Task: estimate the DFT-r2SCAN result for one O atom captured by the N monovacancy in NTa2 (P-31m) (minimum-energy V_N site, O neighbors: 6 Ta).
Answer: closest O-Ta contact 2.20 Å and off-centre distance of oxygen from the closest ideal nitrogen site (vacated) 0.00 Å

Task: estimate the r2SCAN-D4/SMD//B3LYP-D4 result for the cleavage of the Ga–P bond by aqueous OH⁻ in the Ga(OH)2(H2O)-PH2 cluster model of GaP (hydrolysis reaction, 6 additional explicit waters, etchant concentration 1 mol/L) (remark: this method missed its lab check; includes the metal's uptake of water; the metal may hold too few waters).
Answer: free energy of the pre-reaction complex with respect to the isolated reactants at 25 °C -62.7 kJ/mol, Gibbs energy of the first transition state relative to the separated reactants (Ga-P breaks, 25 °C) 20.1 kJ/mol, Gibbs energy of the intermediate relative to the separated reactants (with the bond broken and no new group other than water on the metal, 25 °C) 10.0 kJ/mol and Gibbs free energy change from the separated reactants to the product complex at 25 °C -63.2 kJ/mol

Q: What does optB88-vdW//r2SCAN+rVV10 give for the reaction Ru(PhEt)(Et-chd) → Ru(PhEt)* + Et-chd* (Ru(PhEt)(Et-chd) = (1-ethyl-1,4-cyclohexadiene)(ethylbenzene)ruthenium) at a full inhibitor layer of pyridine (bound by pyridine → pyridine*; 2.5 per nm²), less one molecule per cell, on clean Ru(0001) surface (surface cell area 1.57 nm²) (remark: not checked against measurements)?
A: The reaction energy from the separated reactants to the adsorbed products is -2.59 eV.

Task: estimate the DFT-HSE06 result for Cl_{C} in diamond (C) (charge +2, spin 1/2, about C3v symmetry, nucleus: Cl with 4 C at 1.73 to 2.05 Å, part of the defect, 2.05 Å from the atom with the most spin).
Answer: CQ(³⁵Cl) 58.0 MHz, asymmetry parameter of the electric-field-gradient (EFG) tensor 0.00, spin density integrated over the atom's Voronoi cell 0.184 electrons, s-projected spin magnetization within the atom's PAW sphere 0.010 electrons, p-orbital spin population in the atom's PAW sphere 0.099 electrons and d-projected spin magnetization within the atom's PAW sphere 0.061 electrons

Task: estimate the HSE06 on r2SCAN+rVV10 geometries result for a 5-layer stack of WSe2 in AbA BcB CaC AcA CaC stacking (anion positions in capital letters, lowest atomic plane first) (remark: not checked against measurements).
Answer: calculated E_gap 1.6 eV

Q: What does PBEsol on r2SCAN geometries give for slip by 1/2[1-10] on (111) in ZnTe (F-43m) (in the shuffle set, with 2×10²⁰ free holes per cm³) (remark: not checked against measurements)?
A: The unstable stacking energy, atoms relaxed only perpendicular to the fault plane is 714 mJ/m².

Task: estimate the RPBE//rev-vdW-DF2 result for AlH(hfac) adsorbed on the Rh(111) surface (hfac: hexafluoroacetylacetonate) (remark: the same calculation in rev-vdW-DF2 missed its lab check).
Answer: ΔE_form, energy zero set by solid Al and H2O, CH4, HF and H2 gases 9.36 eV

Task: estimate the transition-state theory on r2SCAN+rVV10 result for the reaction aniline → C6H6N* + H* (by C-H scission) on pristine (110) surface of RuO2 (at a gas pressure of 10 Pa, in a 1.18 nm² simulation cell) (remark: this method missed its lab check on sticking probabilities; r2SCAN+rVV10's magnetism here may be an artefact; the product can fall back, so it assumes a further step that takes 1 s; with estimated vibrations).
Answer: common logarithm of the net per-site reaction rate in s⁻¹ at 150 °C, competition from other reactions ignored 0.7, common logarithm of the net per-site reaction rate in s⁻¹ at 250 °C, competition from other reactions ignored 0.6, common logarithm of the net per-site reaction rate in s⁻¹ at 350 °C, competition from other reactions ignored 0.5 and common logarithm of the net per-site reaction rate in s⁻¹ at 450 °C, competition from other reactions ignored 0.5

Task: estimate the harmonic transition-state theory on optB88-vdW//rev-vdW-DF2 result for H2* → 2 H* on H-precovered Mo(110) (10.7 H/nm²) (supercell area of 1.12 nm²) (remark: the same calculation in rev-vdW-DF2 missed its lab check on clean surfaces' barriers).
Answer: log10 of the backward rate constant in site⁻¹ s⁻¹ at 300 °C and unit coverages 4.3 and log10 of the probability of reaction per impinging gas molecule at 300 °C, provided the layer does not block it -0.9

Task: estimate the DFT-PBEsol result for the band of the wag of CH2 bonded to two C (one mode per cell) at the reacting site after the step O-H* + Si(nPr)(OMe)3 → O-Si(nPr)(OMe)2* + MeOH on amorphous SiO2 with a surface OH density of 4.1 nm⁻² (1.5 nm² surface cell) (remark: such values missed their lab check in r2SCAN+rVV10; one small patch, and a learned potential made the glass; the product may have lower forms).
Answer: harmonic normal-mode frequency 1309 cm^-1

Q: What does optB88-vdW//rev-vdW-DF2 give for the reaction Al(C2H5)2(Cp)* → Al(C2H5)2* + (Cp)* on Al-terminated Al3Ta(110) (remark: this method puts whole depositions too far uphill)?
A: The reaction energy E_rxn, non-interacting separate adsorbates is -0.62 eV.

Task: estimate the scalar-relativistic r2SCAN result for a pair of neutral Zn and Pt atoms in vacuum (different orbitals for different spins, lowest state found).
Answer: total spin squared ⟨S²⟩ at an interatomic distance of 0.8 Å 0.00, total spin squared ⟨S²⟩ at an interatomic distance of 0.9 Å 0.00, total spin squared ⟨S²⟩ at an interatomic distance of 1 Å 0.00, total spin squared ⟨S²⟩ at an interatomic distance of 1.1 Å 0.00, total spin squared ⟨S²⟩ at an interatomic distance of 1.2 Å 0.00 and total spin squared ⟨S²⟩ at an interatomic distance of 1.3 Å 0.00